DFT results

At the hybrid DFT (HSE06) level, tetragonal Ag1 Au1 Bi2 Sr2 (space group P$\bar{4}$m2, #115) shows a ΔE$_{f}$ of -0.7 eV per atom.
At the hybrid DFT (HSE06) level, tetragonal Ge1 Hf1 O4 (space group I$\bar{4}$m2, #119) (remark: doubtful: it includes the strain energy of another functional's geometry) shows a ΔE$_{f}$ of -2.6 eV per atom.
According to r2SCAN+D3(BJ), triclinic C$_{6}$H$_{12}$Te$_{2}$ (space group P$\bar{1}$, #2) has a m$_{h}$* (harmonic average over directions) of 2.439 m0.
At the SCAN level, tetragonal B2 Co2 La1 (space group I4/mmm, #139) shows a density of states within about 0.2 eV of the Fermi energy of 0.407 states/eV per atom.
According to rVV10, monoclinic H8 N2 S2 Sn4 (space group C2/c, #15) has a m$_{h}$* (harmonic average over directions) of 2.123 m0, a G$_{Hill}$ of 6.39 GPa, a polycrystalline Young's modulus (Hill) of 16.39 GPa and a Hill-averaged Poisson ratio of 0.282.
At the PBEsol+DMFT level, monoclinic O8 Pd2 Pt1 Zn2 (space group C2/m, #12) shows a calculated E$_{g}$ of 1.5 eV.
At the SCAN+rVV10 level, tetragonal Ba3 O7 V2 (space group I4/mmm, #139) (spins ferromagnetic) (remark: doubtful: it includes the strain energy of another functional's geometry) shows a ΔE$_{f}$ of -3.1 eV per atom.
At the DFT (PBEsol) level, VFeCoGa (space group F-43m) (-0.8% uniaxial strain along [001]) shows an orbital magnetic moment μ$_{L}$ of the most magnetic species of 0.008 Bohr magnetons, an E$_{strain}$ of 0.175 meV per atom and a uniaxial normal stress (compression negative) of -0.614 GPa.
According to PET-OMat-S (machine-learned potential), tetragonal Al3 Co2 Fe2 Si1 (space group P4/mmm, #123) (P4/mmm order with 25% unlike pairs) has a ΔE relative to the P4/mmm ordered structure (8% unlike pairs) of -16.39 meV per atom.
According to DFT (r2SCAN), Tl3MnCl5 (space group I4/mcm) has a magnetic moment of 0.6 μB per atom.
At the EAM (force field) level, Co3Ag2Cu2 (space group C2/m) shows a G$_{Hill}$ of 36.66 GPa, a polycrystalline Young's modulus (Hill) of 100.5 GPa, a Hill-averaged Poisson ratio of 0.371, a longitudinal sound velocity v$_{l}$ (polycrystalline) of 4.399 km/s, a shear sound speed (polycrystalline) of 1.994 km/s and a Debye temperature derived from elastic moduli of 282.0 K.
According to DFT (PBEsol), LuRuZn4 (space group F-43m) has a ΔE$_{f}$ of -0.3 eV per atom.